Simulation summary

Au$_{2}$ScYSi$_{2}$ [P3m1] (P = 4 GPa) was studied in r2SCAN, where its a equals 4.253 Å, its unit-cell edge length c equals 7.048 Å, its mass density equals 8.783 g cm⁻³, its average nearest-neighbor distance equals 2.627 Å, its shortest bond length from Y to its first coordination sphere equals 2.913 Å and its longest Y–X distance (X = first-shell neighbor) equals 3.533 Å.
Within EV93, Sn$_{3}$Hf$_{3}$S$_{2}$Se$_{10}$ [Cm] is found to have a density of states within about 0.4 eV of the Fermi energy of 0.202 states/eV per atom.
Within r2SCAN, In$_{2}$Hf$_{2}$C [R$\bar{3}$m] is found to have a mean atomic volume of 19.4 Å^3/atom.
ScB3N4 [Amm2] was studied in MS1, where its electron effective mass m* equals 0.83 m0.
MgAg2MoSe4 [I-4] was studied in HSE12s (remark: not the ground state; without LO-TO splitting), where its highest phonon wavenumber at q = 0 (without LO–TO splitting) equals 276 cm^-1.
Within PET-OMat-S+D3(BJ) (machine-learned potential), Al$_{3}$As$_{2}$Sb [P31m] is found to have an elastic stiffness constant C$_{44}$ of 28.77 GPa, a Poisson's ratio (Voigt–Reuss–Hill average) of 0.275, a theoretical Vickers hardness (H$_{v}$, empirical model) of 5.270 GPa, a longitudinal sound velocity v$_{l}$ (polycrystalline) of 5.345 km s⁻¹, a transverse elastic wave velocity in the polycrystal of 2.977 km s⁻¹ and a Θ$_{D}$ (elastic) of 338.5 K.
Ni$_{3}$CoNb$_{2}$ [Cmmm] was studied in PET-OMat-S (machine-learned potential), where its bulk modulus B$_{0}$ equals 199 GPa.
AgSc$_{2}$CSn [P4/mmm] (in the MgSc$_{2}$CSn lattice) was studied in PBEsol, where its bulk modulus B$_{0}$ equals 101 GPa.
FeIr$_{3}$ [Cmcm] ((001) in-plane biaxial strain of +2%) was studied in N12, where its density of states within about 0.4 eV of the Fermi energy equals 1.160 states/eV per atom and its maximum spin magnetic moment on a single atom equals 2.247 μ_B.
Be$_{2}$Ge$_{2}$P$_{3}$As [C2] was studied in LDA, where its theoretical smallest valence-to-conduction band gap at the same k-point equals 0.971 eV.
Within PBEsol, Ni$_{8}$Pt$_{2}$Mn [C2/m] is found to have a mean atomic volume of 11.5 Å^3/atom.
Within HSE06, Ga$_{2}$Cr$_{5}$Ti [P$\bar{4}$m2] (-1.5% axial strain in the [100] direction) is found to have a density of states within about 0.2 eV of the Fermi energy of 0.265 states/eV per atom.
SnY$_{2}$MgO$_{6}$ [P$\bar{6}$m2] (in the MgSc$_{2}$SnO$_{6}$ lattice) was studied in HSE06, where its average nearest-neighbor distance equals 1.969 Å and its ⟨d$_{NN}$⟩ (Y site, 3-fold coordination) equals 2.097 Å.
Within MACE-MPA-0 (machine-learned potential), RhMn$_{3}$Ti$_{4}$ [P4/mmm] (remark: without LO-TO splitting) is found to have a highest phonon wavenumber at q = 0 (without LO–TO splitting) of 303 cm^-1.
Within PBEsol, FePdCo$_{4}$ [Pmm2] is found to have a mean atomic volume of 11.4 Å^3/atom.
RaCrS2 [P4/nmm] (spins alternating (100) planes) was studied in HSE03, where its maximum spin magnetic moment on a single atom equals 3.496 μ_B.